First-principles data

Calculations on rhombohedral Al1 In2 O4 [#166] with PET-MAD, harmonic, on a structure that the potential relaxed and DFT didn't yield a MLIP-predicted lowest ω_opt(Γ) (< 0 if imaginary) of 40 cm^-1, a maximum phonon frequency at Γ from a machine-learned interatomic potential (no NAC) of 752 cm^-1, a lowest vibrational wavenumber among modes that double the unit cell (machine-learned force field, negative when imaginary) of 27 cm^-1, a frequency of the most unstable phonon mode with a machine-learned interatomic potential (negative, or 0 if all modes are stable) of 0 cm^-1, a MLIP maximum phonon frequency of 752 cm^-1 and a first moment of the normalised phonon DOS from a machine-learned potential of 370 cm^-1. With DFT-PBEsol, we obtain for rhombohedral Al3 Cu5 Hf5 Ni7 [#160] a G of 42 GPa and a Young's modulus (Y) of 116 GPa. With r2SCAN+U, we obtain for monoclinic Co1 Fe2 Li5 O8 [#5] a calculated density of 4.07 g/cm^3. With r2SCAN+rVV10, we obtain for Mn2Sn [P4/nmm] a calculated density of 6.85 g/cm^3, a cohesive energy E_c of 3.52 eV per atom and a D(E_F) of 0.345 per eV per atom.